Calculated properties

Tin on the arsenic site (site 6 of 6) in monoclinic Ga8PAs6Sb (Pm) (1 out of 12) was studied in DFT-PBEsol, where its ΔE_sub equals 1.35 eV.
The (110) facet of beta-platinic oxide (6.4 Å thick) was studied in SevenNet-l3i5 (machine-learned potential), where its surface energy γ equals 0.98 J/m^2.